Simulation summary

InN, (110) film, about 11 Å thick
functional: DFT (PBE)
computed smallest direct gap: 0.462 eV